Compound, System, Theory, Remark, "log10 of the equilibrium site occupancy (fraction of sites) by the intact molecule at 250 °C, neglecting reactions"
"SiOCH model surface of methylated a-SiO2 (2.8 Si-CH3/nm², 1.4 OH/nm²)", "bis(ethylcyclopentadienyl)ruthenium adsorbed on a full inhibitor layer of butyltrihydroxysilane (bound by Si(nBu)(OH)3 → SiC4H11O3* + H*; 2.8 per nm²), 1.45 nm² cell, gas at 10 Pa", transition-state theory on ωB97M-V//r2SCAN+rVV10, not checked against measurements; one patch of a glass that a learned potential made; the slab may have a lower form; with estimated vibrations, -6.5